Simulation summary

1. Sc7Ta8N16 (space group R-3m): r2SCAN meta-GGA heat of formation -1.67 eV/atom
2. LuAgS2 (space group R-3m), (0001) surface: r2SCAN meta-GGA (remark: may be polar) E_surf 1.36 J/m²
3. Sc3CoPt2 (space group Cmmm, orthorhombic): r2SCAN meta-GGA theoretical E_gap 0.00 eV
4. Rb2Pd3S4 (space group Fmmm, orthorhombic): r2SCANh net spin moment 0.00 μB/atom
5. RbSc2Ti3N6 (space group P-3m1, trigonal): r2SCAN meta-GGA mass per unit volume 4.86 g/cc, E_compound − E_competing phases 15 meV per atom, E_coh per atom 6.02 eV/atom, DOS at EF 0.11 per eV per atom
6. Rb2HfO2F2 (space group I4/mmm, tetragonal): DD-RSH-CAM with spin-orbit coupling theoretical E_gap 6.95 eV
7. YAsS (space group Pnma, orthorhombic): r2SCAN meta-GGA elongation of the crystal's equilibrium form 1.09, particle flatness (Wulff model) 1.23, relative area of the most exposed facet family in the Wulff construction 49 %, mean surface energy of the equilibrium morphology 0.71 J/m², formation energy of a 5 nm nanoparticle -1.676 eV/atom, sphericity of the Wulff shape 0.90
8. Cr3Sn4Sb3O20 (space group Cmm2, orthorhombic): r2SCAN meta-GGA theoretical E_gap 1.57 eV